cubic Ag2O(111) surface, 10.9-Å-thick slab
functional: LDA
E_vac − E_CBM: 5.0 eV

rhombohedral AlN4Sc3(11-20) surface (R-3m, no. 166), 6.3-Å-thick slab
functional: LDA
E_vac − E_CBM: 2.7 eV